Crystal; Space group; Case; Method; Remark; Result
homogeneous gas reaction in which Al(CH3)2Cl and SiF4 swap ligands to yield Al(CH3)ClF and SiF3CH3; -; -; PBE0-D3(BJ)//ωB97X-D3(BJ); not checked against measurements; ΔrH(298 K) -57.1 kJ mol⁻¹
Si(110):H (1 H per top Si); -; "etch step (*Si)SiF3 + HCl(g) → *SiH + SiClF3(g) (HCl breaking the last Si-Si back bond; once the site has reacted with 2 HF), 1.25 nm² slab model"; HSE06-D3(BJ)//r2SCAN+rVV10 with a ωB97M-V cluster correction; "r2SCAN+rVV10 missed its lab check on barriers; a lower path may exist; may include the relief of strain in an etched pit"; transition-state energy relative to the adsorbed products 5.17 eV
rearranged, initially bare monoclinic ZrO2(001) surface in which 5.6 O atoms per nm² have each been replaced by 2 F; -; A = 1.07 nm² per surface cell; r2SCAN+rVV10; from a provisional projection; "average F–Zr ICOHP of added F bonded to 2 Zr -3.81 eV; mean F-Zr bond order (ICOBI) for added F bonded to 2 Zr 0.41"
gas-phase ion-pair formation e⁻ + TeCl(OSiMe3) → TeCl⁻ + OSiMe3⁺ (rearranged) + e⁻; -; -; CCSD(T)//ωB97X-D3(BJ); not checked against measurements; thermodynamic threshold (T = 0 K) 6.63 eV
reaction NH3 + Ta(O)(OH)2(OTa(O)(OH)2) → Ta(O)(OH)2(NH2) + Ta(O)(OH)3 in aqueous solution; -; 1 molar in pure water, molecules treated as undissociated, explicit solvent omitted; ωB97M-V/C-PCM//B3LYP-D4; checked against only a few measurements; reaction free energy at 25 °C 57.0 kJ mol⁻¹
argutite (germanium dioxide); -; defect pair of a vacant Ge site and a Sb substitutional on Ge, charge -2, spin 1/2, about C1 symmetry, nucleus: Ge with 6 O at 1.87 to 1.94 Å, 3.27 Å from the atom with the most spin; HSE06; the isotropic part lacks core polarization; "smallest-magnitude principal value of the ⁷³Ge hyperfine tensor 1.27 MHz; ⁷³Ge principal hyperfine coupling constant of intermediate magnitude 1.48 MHz; largest-magnitude principal value of the ⁷³Ge hyperfine tensor 1.53 MHz"
N substituting for O near the a-Al2O3/a-InGaZnO4 interface; -; site in the amorphous InGaZnO4 film, 6.6 Å off interface 2, bonds to 2 gallium, 1 indium and 1 zinc; HSE06; "one site in one model; a metastable level; includes a wider rearrangement of the stack; this method missed its lab check"; "(0/-1) charge transition level above the VBM of amorphous InGaZnO4 1.01 eV; (0/-1) charge transition level below the CBM of amorphous InGaZnO4 1.61 eV; (0/-1) charge transition level above the VBM of amorphous Al2O3 0.95 eV; (0/-1) charge transition level below the CBM of amorphous Al2O3 4.49 eV"
amorphous oxide with a metal composition of In:Ga:Zn = 1:1:2; -; "In atom (bonded to 5 O and 1 H; to 6 O without the defect; 2.04 Å from the defect) at an O vacancy holding one H (charge +1; as H on metal; the missing O was bonded to 2 In and 2 Zn; nearest metals Zn at 1.7 Å, In at 2.2 Å, In at 2.5 Å, Zn at 2.7 Å and Ga at 3.2 Å)"; r2SCAN; "such values missed their lab check, which had only other elements; a learned potential made the glass; the sign means little, as η is near 1"; "¹¹⁵In C_Q 210 MHz; EFG tensor asymmetry 0.99"
single Hf adatom at a triangular-microfacet step edge (B step) on the (0001) face of Ti; -; -; transition-state theory on RPBE with PBEsol's prefactor; "the same calculation in r2SCAN+rVV10 missed its lab check on barriers; the adatom is metastable, as it's lower once it enters or rearranges the surface; the prefactor is assumed, and may be tenfold off; only a scale, as the barrier is under 3 kT"; "adatom jump rate per path on the terrace at 25 °C 7.6e+11 s⁻¹; adatom jump rate per path on the terrace at 100 °C 8.8e+11 s⁻¹; adatom jump rate per path on the terrace at 250 °C 1e+12 s⁻¹; adatom jump rate per path on the terrace at 400 °C 1.1e+12 s⁻¹"
reaction Ir(CH2CHCHCH2)(Cp)* → Ir(Cp)* + CH2CHCHCH2* on Ir(211) precovered with 7.7 NH per nm²; -; lateral cell area: 1.82 nm²; harmonic transition-state theory on RPBE//rev-vdW-DF2; "the barrier may be too high, as the path starts above the reactants' lowest state; any barrier to entering the layer is left out; may be too fast, as any rise to the separated fragments isn't counted"; log10 of the reactive uptake coefficient at 300 °C, excluding site blocking by the layer -15.4
monoclinic HfO2; P21/c; Sc on Hf's site next to Y on Hf's site, charge -1, spin 1/2, about C1 symmetry, nucleus: O with 2 Hf at 2.03 to 2.12 Å and 1 Sc at 2.06 Å, 2.8 Å from the atom with the most spin; PBEsol on HSE06 geometries; this charge is never the stable one; "¹⁷O hyperfine coupling (Axx + Ayy + Azz)/3 -5.13 MHz; A_dip(¹⁷O) (A∥ = A_iso + 2A_dip) -12.3 MHz; ¹⁷O quadrupole coupling constant -1.28 MHz; spin-up minus spin-down electron count in the atom's Voronoi cell 0.081 electrons"
amorphous oxide of In and Zn in the atomic ratio 1:1; -; "O vacancy holding one H (charge 0; as H on metal; the missing O was bonded to 3 In; nearest metals In at 2.0 Å, In at 2.3 Å, Zn at 2.8 Å, In at 2.8 Å and Zn at 3.2 Å)"; r2SCAN; "not checked against measurements; a learned potential made the glass; it may ionize in a larger cell; this form is never the stable one in HSE06"; "RMS field spread σB of the whole In, Ga and H EPR hyperfine pattern about its center of gravity 297.1 mT; standard deviation of the full EPR spectrum due to In, Ga and H hyperfine splittings excluding the largest-contributing nucleus 16.0 mT; spin participation ratio (as a fraction of a cell of about 160 atoms) 0.055"
the reaction Al(CH3)* → Al* + CH3* on Al/Rh-terminated RhAl(110) precovered with 4.0 Cl per nm²; -; 1.01 nm² cell; harmonic transition-state theory on optB88-vdW//rev-vdW-DF2; "the same calculation in rev-vdW-DF2 missed its lab check on clean surfaces' barriers; the barrier may be too high, as the path starts above the reactants' lowest state"; "log10(kf/s⁻¹) at 200 °C -6.6; log10(kf/s⁻¹) at 300 °C -3.4; log10(kf/s⁻¹) at 400 °C -1.1"
polar orthorhombic Hf0.5Zr0.5O2 (space group 29) with cation-site Cr at 12.5% and compensating O vacancies on 3.12% of the O sublattice; -; zero stress, single Hf14Zr14Cr4O62 SQS cell, homogeneous polarization switching with polar and spacer layers interchanged; LDA; "the same calculation in r2SCAN+rVV10 missed its lab check; real films switch at far lower fields"; "Ec (intrinsic, max. path slope, forward) 7.4 MV/cm; Ec,int from the path's maximum slope, backward direction 5.8 MV/cm"
Nb; Im-3m; randomly placed interstitial F atoms, 6.0 per 100 lattice sites; LDA on PBEsol geometries; -; density of states at the Fermi level 1.1 states/(eV atom)
amorphous oxide of In and Zn in the atomic ratio 1:3; -; "In atom (with a share of the trapped electrons; neighbours O at 2.11, 2.21, 2.30 and 2.38 Å; nearest metal Zn at 2.86 Å; 1.42 Å from the defect) at an O vacancy with one H 4.1 Å away (charge -1; as H on metal; the missing O was bonded to 1 In and 3 Zn; the metals nearest to the vacant site are In at 1.4 Å, Zn at 1.8 Å, Zn at 2.1 Å, Zn at 2.7 Å and Zn at 3.3 Å)"; HSE06 on r2SCAN geometries; "such values missed their lab check, which had only other elements; a learned potential made the glass; it may ionize in a larger cell; metals trap two of the electrons, and in HSE06 such forms are almost never as stable as charge +1"; "¹¹⁵In C_Q 180 MHz; EFG tensor asymmetry 0.40"